{"formula": "Y2CrMoCSi2", "sg": "Cm, no. 8", "case": "(010) surface, 5.6 Å film", "xc": "r2SCAN+rVV10", "remark": "doubtful: the run may have ended in a false, metastable or unconverged electronic or spin state", "DOS near E_F (about ±0.2 eV) [states/eV per atom]": 0.592, "spin polarisation of the electronic states near the Fermi level [%]": 15.45, "maximum local spin moment [Bohr magnetons]": 2.767}
{"formula": "Pd2NiSn4", "sg": "R-3m, no. 166", "xc": "HSE", "DOS near E_F (about ±0.2 eV) [states/eV per atom]": 0.293}
{"formula": "MnPt2Sn4", "sg": "R-3m, no. 166", "case": "(0001) surface, 9.1 Å film", "xc": "r²SCAN", "DOS near E_F (about ±0.2 eV) [states/eV per atom]": 0.394, "spin polarisation of the electronic states near the Fermi level [%]": 34.80, "maximum local spin moment [Bohr magnetons]": 4.075}
{"formula": "Sr2Au2Bi", "sg": "Cmmm, no. 65", "case": "(110) surface, 13.5 Å film", "xc": "WC", "DOS near E_F (about ±0.2 eV) [states/eV per atom]": 0.318}
{"formula": "ZrWO4", "sg": "I41/amd, no. 141", "case": "(110) surface, 7.0 Å film", "xc": "GGA-PBEsol", "DOS near E_F (about ±0.2 eV) [states/eV per atom]": 0.396}
{"formula": "Sc4AgZn", "sg": "P4/mmm, no. 123", "case": "(110) surface, 4.6 Å film", "xc": "HSE", "DOS near E_F (about ±0.2 eV) [states/eV per atom]": 0.722}
{"formula": "RuIr2Co2", "sg": "P-3m1, no. 164", "case": "(10-10) surface, 6.9 Å film", "xc": "GGA-PBEsol", "DOS near E_F (about ±0.2 eV) [states/eV per atom]": 1.212, "spin polarisation of the electronic states near the Fermi level [%]": -32.89, "maximum local spin moment [Bohr magnetons]": 1.851}
{"formula": "MoCo5", "sg": "P-62m, no. 189", "case": "(10-10) surface, 11.3 Å film", "xc": "LDA", "DOS near E_F (about ±0.2 eV) [states/eV per atom]": 1.496, "spin polarisation of the electronic states near the Fermi level [%]": -37.69, "maximum local spin moment [Bohr magnetons]": 1.427}
{"formula": "Ti3Sb", "sg": "I4/mcm, no. 140", "case": "(101) surface, 9.3 Å film", "xc": "r²SCAN", "DOS near E_F (about ±0.2 eV) [states/eV per atom]": 0.970}
{"formula": "orthorhombic LaTiO3", "sg": "Pnma, no. 62", "case": "(100) surface, 8.4 Å film", "xc": "r2SCAN+D3(BJ)-ATM", "DOS near E_F (about ±0.2 eV) [states/eV per atom]": 0.505}
{"formula": "Zr2NiSi2", "sg": "C2/m, no. 12", "case": "(010) surface, 5.8 Å film", "xc": "LDA", "DOS near E_F (about ±0.2 eV) [states/eV per atom]": 0.906}
{"formula": "YCuBC", "sg": "P4/nmm", "xc": "r2SCAN+rVV10", "DOS near E_F (about ±0.2 eV) [states/eV per atom]": 0.250}
{"formula": "V5Ir", "sg": "Cmmm, no. 65", "case": "(010) surface, 12.5 Å film", "xc": "HSEsol", "DOS near E_F (about ±0.2 eV) [states/eV per atom]": 0.691}
{"formula": "NbPdSi", "sg": "Pnma, no. 62", "case": "(110) surface, 6.5 Å film", "xc": "r²SCAN", "DOS near E_F (about ±0.2 eV) [states/eV per atom]": 0.660}
{"formula": "In3SbTe2", "sg": "Immm", "case": "(100) surface, 6.5 Å film", "xc": "LDA", "DOS near E_F (about ±0.2 eV) [states/eV per atom]": 0.554}
{"formula": "Ba3Zn4Ge2", "sg": "C2/m, no. 12", "case": "(110) surface, 12.4 Å film", "xc": "r²SCAN", "DOS near E_F (about ±0.2 eV) [states/eV per atom]": 0.588}